| Crystal | Symmetry | Case | Method | Remark | Result |
|---|---|---|---|---|---|
| amorphous InGaZnO_x (In/Ga/Zn molar ratio 2/1/1) | - | In atom (bonded to 7 O; 3.93 Å from the defect) at an O vacancy holding one H (charge +1; as H on metal; the missing O was bonded to 3 In and 1 Zn; nearest metals In at 2.0 Å, Zn at 2.0 Å, In at 2.3 Å, In at 2.4 Å and Ga at 3.2 Å) | r²SCAN | not checked against measurements; a learned potential made the glass; without the cell's charged background, about 0.2 eV higher per unit of positive charge; with the core hole its sign may differ | initial-state ΔBE(In 1s) vs. the In mean in the defect-free film 0.31 eV; initial-state indium 1s core-electron binding energy minus that of the same atom without the defect 0.17 eV |
| Hf₀.₅Zr₀.₅O₂/SiO₂ gate stack on Si(001) | - | Si atom (bonded to 1 O at 1.65 Å and 3 Si at 2.37 to 2.49 Å; 1.3 Å from the defect's centre; 0.4 Å into the Si from the Si/SiO2 interface at the channel's upper face) at an O vacancy (charge 0; 0.1 Å into the amorphous SiO2 from the Si/SiO2 interface at the channel's upper face) in a stack | HSE06 ΔSCF | atoms' shifts narrowly missed their lab check; one small model of the interface; the frozen core made Si's shifts 12% too large in test molecules | Si 2p binding energy shift with respect to the average in the interior of defect-free silicon 1.19 eV |
| initially bare Cu(100), after adsorbing 23.7 F per nm² | - | 1.01 nm² cell | r2SCAN+rVV10 | a rebuilt layer, which a real surface needn't reach; from a provisional projection | ⟨ICOHP⟩ of intact Cu–Cu back bonds prior to surface modification (lifted surface Cu bearing 4 added F) -1.09 eV; mean ICOHP of the surviving back bonds to copper after modification, for a lifted surface copper atom bonded to 4 of the added fluorine atoms -0.03 eV |
| tetragonal BaTiO₃ | P4mm, No. 99 | tetragonal perovskite, pulled along [101] with every other stress component zero | r²SCAN | in r2SCAN the structure is unstable, or nearly so, even before it's strained | volumetric strain at a tensile strain of 1% 0.7 %; volumetric strain at a tensile strain of 1.38% 1.0 %; volumetric strain at a tensile strain of 1.75% 1.3 %; volumetric strain at a tensile strain of 2.5% 1.9 %; volumetric strain at a tensile strain of 5% 3.9 %; volumetric strain at a tensile strain of 7.5% 6.1 % |